Calculated properties

PBE gives CoNiB (No. 69) a calculated bandgap of 0.00 eV.
r2SCAN gives a neutral As antisite on the Al site (As_Al) (next to 4 As) in BAl3P2As2 (No. 156) (simulation box of 32 atoms) a calculated E_LUMO − E_HOMO of 0.000 eV.
r²SCAN+rVV10 predicts that the neutral Se vacancy (V_Se) in Zn3SeTe2 (No. 119) (supercell size: 30 atoms, reference: pure elements) has an energy of formation of 3.76 eV.
PBEsol gives the (110) surface of Ni3Cd2Sn2 (C2/m) (8.0 Å film) a vacuum work function of 4.15 eV.
LDA gives the (10-10) facet of Sc2In (No. 194) (thickness t = 8.6 Å) (remark: doubtful: it includes the strain energy of another functional's geometry) a γ_surf of 1.54 J/m2.
LDA predicts that the (11-20) facet of trigonal barium disilicide (No. 164) (thickness t = 6.1 Å) has a vacuum work function of 3.36 eV.
PBEsol predicts that Bi substituting for Zn (Bi_Zn) in monoclinic zinc tungstate (on 1 of 4 sublattice sites) has a calculated largest eigenvalue gap in the neighborhood of the Fermi level of 2.199 eV and a calculated E_LUMO − E_HOMO of 0.000 eV.
Experiment gives SiO2 (phase not stated) an electron affinity of 0.9 eV. HSE06@PBE gives the (0001) facet of alpha-quartz silicon dioxide (thickness t = 7.3 Å) a CBM depth below vacuum of 4.17 eV.
PBE+D3(BJ) predicts that InGa3Te2Se2 (No. 156) has a lattice parameter a of 3.995 angstrom and a c-axis lattice parameter of 16.36 angstrom.
PBE gives the (110) facet of sinoite (disilicon dinitride oxide) (thickness t = 9.4 Å) an IP of 6.82 eV.
r2SCAN predicts that the (010) surface of Cd2HgSeTe2 (Imm2) (6.9 Å film) (remark: doubtful: it includes the strain energy of another functional's geometry) has a γ_surf of 0.25 J/m2.
r2SCAN gives the (100) facet of Ti2GeSi3 (No. 5) (thickness t = 6.3 Å) (remark: doubtful: it includes the strain energy of another functional's geometry) a γ_surf of 1.84 J/m2.
PBEsol predicts that the neutral K vacancy (V_K) in KLaTi2O6 (No. 38) (simulation box of 40 atoms) has an average outward breathing displacement of the defect's nearest neighbours of 0.033 angstrom and a maximum atomic displacement in the host lattice of 0.067 angstrom.
PBE predicts that the (11-20) facet of layered LiMoO2 (No. 166) (thickness t = 6.9 Å) (remark: doubtful) has an electronic DOS in a window of about ±0.2 eV centered on the Fermi energy of 0.162 states/eV per atom.
PBE gives the (11-20) surface of MgZnO2 (R-3m) (5.9 Å film) an IP of 4.57 eV.
PBE predicts that the (11-20) facet of InGaAlAs3 (No. 156) (thickness t = 8.2 Å) has a CBM depth below vacuum of 3.78 eV.